Computed values

substitutional N at the O site in low-density amorphous InGaZnO4 (ρ = 5.53 g/cm³), O site with Zn–O = 1.98 Å and In–O = 2.15, 2.40, 2.40 Å before defect formation
functional: DD-PBE0
remark: a learned potential made the glass; not checked against measurements, and a related check on crystals missed; a single hole may be bound too weakly; one site in one model
(+/0) level's depth below the conduction band minimum: 0.48 eV
(0/-) level's depth below the conduction band minimum: 1.07 eV
(+/0) level relative to the valence band maximum: 3.20 eV
(0/-) level relative to the valence band maximum: 2.60 eV

Cu2HfIn [Fm-3m]
functional: HSE
remark: not checked against measurements
Fermi surface area (both spin channels included): 24.1 Å⁻²
average carrier speed at the Fermi level: 9.12 ×10⁵ m/s
N(EF): 0.262 states/(eV atom)

Li_Ti substitutional defect in amorphous Ti42C17N41, arithmetic mean over sites
functional: r²SCAN
remark: not checked against measurements; a learned potential made the glass
formation energy of the substitutional atom, bulk Li and Ti references: 2.14 eV

the gas-phase dissociative electron attachment e⁻ + GeH(OH)2 → GeH(OH) + OH⁻
functional: CCSD(T)//ωB97X-D3(BJ)
remark: not checked against measurements
0 K thermochemical threshold energy: 0.96 eV

BHBr2 on Mo(110)
functional: rev-vdW-DF2
remark: some starts fell apart, so it may be short-lived
shortest interfacial Br–Mo bond, adsorbate Br to surface Mo: 2.66 angstrom
shortest interfacial B–Mo bond, adsorbate B to surface Mo: 2.27 angstrom
shortest interfacial H–Mo bond, adsorbate H to surface Mo: 1.95 angstrom
r(Br–B) within the adsorbate: 2.09 angstrom
r(B–H) within the adsorbate: 1.28 angstrom

amorphous In-Ga-Zn oxide (In:Ga:Zn = 3:1:2), O atom (bonded to 2 In, 1 Ga and 1 Zn; 3.10 Å from the defect) at an O vacancy (charge +2; the missing O was bonded to 1 In and 2 Zn; nearest metals Zn at 2.2 Å, In at 2.6 Å, Zn at 2.9 Å, Zn at 3.2 Å and In at 3.2 Å)
functional: LAK on r2SCAN geometries
remark: such values missed their lab check; a learned potential made the glass
¹⁷O C_Q: -1.57 MHz

methyl-terminated amorphous SiO2 with residual OH (2.8 Si-CH3 and 1.4 OH per nm²), a model of SiOCH, reaction O-H* + Ru(EtCp)2 → O-Ru(EtCp)* + EtCpH (Ru(EtCp)2 = bis(ethylcyclopentadienyl)ruthenium) at a full inhibitor layer of (dimethylamino)dimethyl(3,3,3-trifluoropropyl)silane (bound by SiMe2(C2H4CF3)(NMe2) + H* → SiC5H10F3* + C2H7N; 0.7 per nm²), A = 1.45 nm² per cell
functional: optB88-vdW//r2SCAN+rVV10
remark: not checked against measurements; an unconfirmed saddle; includes a rearrangement of the surface; one patch of a glass that a learned potential made; the slab may have a lower form
saddle-point energy relative to the isolated reactants: 1.49 eV
ΔE‡ (from the adsorbed state): 2.49 eV
ΔETS, inhibited minus uninhibited surface, each at its best site: 0.68 eV

Si vacancy near the interface of SiO2 on the polar faces of 4H-SiC (model 4), 3.8 Å beneath the SiO2-covered (000-1) C face of 4H-SiC, interface 2, site coordinated to 4 C
functional: HSE
remark: one site in one model; the defect moves or rebonds away from this site; this method missed its lab check
E(+1/0) − EV, with EV of amorphous SiO2: 4.52 eV
energy from the +1/0 transition level up to the amorphous SiO2 CBM: 2.95 eV
thermodynamic charge-state transition energy (0/-1) measured from the valence band top of 4H-SiC: 2.07 eV
0/-1 transition level below the CBM of 4H-SiC: 1.07 eV
E(0/-1) − EV, with EV of amorphous SiO2: 4.59 eV
energy from the 0/-1 transition level up to the amorphous SiO2 CBM: 2.89 eV

amorphous In-Ga-Zn oxide (In:Ga:Zn = 1:1:2), Zn atom (bonded to 4 O and 1 H; to 4 O without the defect; 2.06 Å from the defect) at interstitial H (charge -1; as H on metal; nearest metals Ga at 1.6 Å, Zn at 2.1 Å, Ga at 2.6 Å, Zn at 2.7 Å and Ga at 3.1 Å)
functional: r²SCAN
remark: not checked against measurements; a learned potential made the glass; usually not the lowest form at this charge; without the cell's charged background, about 0.2 eV higher per unit of positive charge; with the core hole its sign may differ
Zn 1s binding energy shift in the initial-state approximation, relative to the Zn mean in the pristine film: -0.36 eV
Zn 1s BE shift (initial state only, same atom, defective minus pristine): -0.06 eV

Ru(0001) surface with a 1/4 ML p(2×2) oxygen adlayer in hcp hollow sites, O atom (bonded to C, and to Ru of the surface) of intact adsorbed MeCHO, surface concentration Γ = 0.99 nm⁻²
functional: r2SCAN on r2SCAN+rVV10 geometries
ground-state q_Bader(O): -1.14 e
Bader atomic charge q(O) in the core-hole final state, hole charge counted: -0.75 e
change in adsorbate Bader electron population from the ground state to the core-hole state (overestimates electron transfer): 0.82

TiN(111) covered by a complete O layer continuing the N sublattice, with H on one third of the O atoms, isopropoxodimethylaluminium adsorbed, A = 0.93 nm² per cell
functional: r2SCAN+rVV10
change in surface dipole moment per simulation cell upon adsorption (positive when its positive end faces outward): -0.09 e Å
work-function shift on adsorption: 0.17 eV
zero-point energy correction to the adsorption energy: 0.04 eV
harmonic entropy change of adsorption, ΔS_ads(250 °C, 1 bar): -187 J/(mol K)

gaseous NiH(OH)Cl2
functional: PW6B95-D3(BJ)//ωB97X-D3(BJ)
remark: spin-contaminated; a species has a lower, rearranged form
spin-splitting energy E(S = 1) − E(S = 0): -0.4 kJ mol⁻¹

removal of one neutral fluorine atom from a free, rearranged TaHF4⁺ ion to leave TaHF3⁺
functional: ωB97M-V//ωB97X-D3(BJ)
remark: not checked against measurements
energy of dissociation at 0 K: 3.57 eV

HZO [Pc], H at an interstitial site (H_i), ordered alloy, at the energy minimum of the migration path
functional: GGA-PBEsol
remark: a rival form or path lies close; not checked against measurements
lowest eigenvalue of the elastic dipole tensor in charge state -1, with the Fermi level at the VBM (positive for lattice expansion): -1.8 eV
intermediate principal value of the elastic dipole tensor (positive = expansive) for charge state -1, Fermi level at the VBM: 5.7 eV
highest elastic dipole principal value for the defect with charge -1, Fermi level at the top of the valence band (expansion positive): 8.9 eV

bare α-Al2O3(0001), surface Al atom (bonded to H and 3 O; 0.5 Å above the adsorbate-free surface's top heavy atom) beside reacted Si2H6 (split into H5Si2 (on O) and H (on Al)), coverage 0.73 per nm²
functional: PBEsol ΔSCF on r2SCAN+rVV10 geometries
remark: its lab check passed, but had no case like this; its calibration, in a metal, may not carry over; other products may be lower
Al 2p3/2 binding energy (referenced to the vacuum level of the adsorbate-free surface, calibrated to one measured line): 78.36 eV

Nb-substituted 2H-MoSe2 (P63/mmc, 4.17% of Mo replaced, N_Nb = 6.7×10²⁰ cm⁻³), layered bulk, neutral dopants in a periodic supercell, undoped r2SCAN+rVV10 lattice parameters, without SOC
functional: LAK on r2SCAN+rVV10 geometries
remark: not checked against measurements
Fermi velocity relative to that of the undoped band, corrected for supercell zone folding: 0.95
Fermi-surface spectral weight of the unfolded band: 81 %
proportion of the band's wavefunction weight on Nb sites at E = EF: 5.9 %
Fermi-surface band character from the original atom on the dopant site, before substitution: 3.2 %